Simulation summary

Compound	Space group	Case	Method	Remark	Result	observed
NaLi2Ga2O3(BO3)	No. 36	-	r2SCAN+rVV10	-	rigidity modulus 33 GPa; E 89 GPa	-
Ce11BiO24	No. 164	-	r2SCAN	the magnetic order is undecided	maximum local magnetic moment 0.13 Bohr magnetons; μ0M 0.02 T	-
BaNb2O3	No. 139	-	r2SCAN	-	rigidity modulus 60 GPa; E 159 GPa	-
(001) K3Ir6Ge5Si surface	No. 44	slab: large	BEEF-vdW, on RPBE's structures	relaxed again to a c axis 10% longer than its try's	E_ads(H) from BEEF-vdW -0.49 eV; adsorption energy ΔE_ads of CO calculated with the BEEF-vdW functional -0.42 eV; BEEF-vdW adsorption energy difference E_ads(H) − E_ads(CO) -0.07 eV	-
Gd12Al16Si3O48	No. 146	-	r2SCAN	-	rigidity modulus 99 GPa; E 249 GPa	-
YMgScO4	No. 62	-	HSE06	-	theoretical Eg (direct) 4.80 eV; theoretical Eg (with SOC) 4.80 eV	-
KCdAlP2	P2/m	-	HSE06	-	theoretical Eg (direct) 1.90 eV	-
HfTaMoTl	I4/mmm	-	PBEsol	-	theoretical density 13.46 g/cm3; decomposition energy (negative if stable) 86 meV atom⁻¹; D(EF) 0.86 per eV per atom	-
CaFe2O4-type CaGa2O4	-	F_i defect	r2SCAN, against HSE06's band edges	-	depth of the donor charge transition level from the CBM 2.60 eV; acceptor ionization energy ΔEA from the valence band edge 2.48 eV; deepest defect level measured from the nearest band edge 2.48 eV	-
NaBa2Cr4P4	No. 107	-	r2SCAN+rVV10	-	cell volume per atom 20.7 Å^3/atom	-
Ba3VSe5	No. 62	bands: r2scan, kelvin: 600	r2SCAN+DMFT on the frontier bands at 600 K, paramagnetic	-	long-time local moment mz (frontier-band DMFT, PM phase) 1 Bohr magnetons	-
Pt6Al3Ge2Si	No. 4	-	r2SCAN	-	rigidity modulus 26 GPa; E 74 GPa	-
YBiMgSiO6	Pc	-	r2SCAN	-	net magnetic moment μ 0.00 μ_B/atom	-
ordered Mg0.4Cd0.6Se	No. 119	-	r2SCAN+rVV10	-	compression modulus 53 GPa	-
Mg3Cu2	No. 127	-	r2SCAN	-	net magnetic moment μ 0.00 μ_B/atom	-
NaSr7Cu4(AsO4)7(SO4)	No. 6	-	r2SCAN+U	-	net magnetic moment μ 0.00 μ_B/atom	-
pyrite-type CdS2	-	-	r2SCAN	-	net magnetic moment μ 0.00 μ_B/atom	-
Sc4Mg2HfTaAs8	No. 65	-	r2SCAN	-	rigidity modulus 60 GPa; E 149 GPa	-
CaAl2O4-II	-	nonmagnetic calculation	r2SCAN	-	theoretical density 3.00 g/cm3; atomisation energy per atom 6.26 eV/atom	CaAl2O4 (monoclinic, P21/c): density = 2.98 g/cm³ (298 K)
Ca3C3Se	No. 187	-	r2SCAN	-	compression modulus 63 GPa	-
Ba7CuAl17Se32	P1	-	r2SCAN	-	cell volume per atom 28.5 Å^3/atom	-
Pt3GaGe5	P3m1	(10-13) surface	r2SCAN	-	surface energy γ 0.83 J/m²	-
InSn2Te2Br	P21/m	-	HSE06	-	theoretical bandgap 0.70 eV	-
LaBiIn2S6	No. 31	-	r2SCAN+rVV10	-	net magnetic moment μ 0.00 μ_B/atom	-